Computed values

r2SCAN gives La2FeGa6 in Fm-3m an interband ε2 (0.5 eV) of 54, an interband ε2 (0.75 eV) of 38, an interband ε2 (1 eV) of 30, an interband ε2 (1.25 eV) of 31, an interband ε2 (1.5 eV) of 28 and an interband ε2 (2 eV) of 28.